DFT results

LDA run on La2NiGaSi2 [Imm2, #44], compare: mixture finished: V_0 (LDA) = 20.29 Å3/atom, LDA formation energy = -0.759 eV atom⁻¹
LDA run on MnNi5 [Cmmm, #65], compare: mixture finished: V_0 (LDA) = 10.22 Å3/atom, LDA formation energy = -0.009 eV atom⁻¹, largest atomic magnetic moment in the local density approximation = 2.62 μ_B